Simulation summary

| Compound | Space group | Case | Functional | Remark | [E(slab + n O) − E(slab) − (n/2) E(O2)]/n without ZPE [eV] |
|---|---|---|---|---|---|
| MoP | P-6m2, No. 187 | free-standing 0.84 nm thick (10-10) film, 6 atomic layers, unlike faces with the top one P-terminated, with 9.7 O atoms/nm² adsorbed in an ordered layer on the top face | PBEsol on rescaled r²SCAN geometries | not checked against measurements | -2.09 |
| NbP | I41md, No. 109 | free-standing 0.67 nm thick (100) film, 4 atomic layers, with 2.6 O atoms/nm² adsorbed in an ordered layer on the top face | RPBE on rescaled r²SCAN geometries | not checked against measurements | -4.73 |
| CoSi2 | Fm-3m, No. 225 | free-standing 1.24 nm thick (100) film, 9 atomic layers, both faces Si-terminated, with 7.1 O atoms/nm² adsorbed in an ordered layer on the top face | RPBE on rescaled r²SCAN geometries | not checked against measurements | -2.90 |